First-principles data

Q: What does r2SCAN meta-GGA give for Al2SnO5 [Cmcm]?
A: The electron effective mass along [001] is 0.36 m₀, the electron mass parallel to the a-axis is 0.42 m₀ and the b-axis electron effective mass is 0.49 m₀.

Task: estimate the r2SCAN meta-GGA result for Ho2MgGe2 [P4/mbm].
Answer: reflectance at a wavelength of 450 nm 48 %, reflectance at a wavelength of 550 nm 49 %, reflectance at a wavelength of 633 nm 47 % and reflectance at a wavelength of 650 nm 46 %

Q: What does r²SCAN+SOC give for Cs₂SrGeCl₆ [Fm3̄m]?
A: The magnitude of the valence-band spin splitting is 0.00 meV, the valence-band spin-splitting coefficient α is 0.00 eV Å, the conduction-band spin splitting is 0.00 meV and the CB spin-splitting coefficient α is 0.00 eV Å.

Task: estimate the r2SCAN meta-GGA result for ErIrGe₂ [Immm].
Answer: mean Bader charge on erbium atoms 1.68 e, mean Bader charge on iridium atoms -1.41 e and mean Bader charge on germanium atoms -0.14 e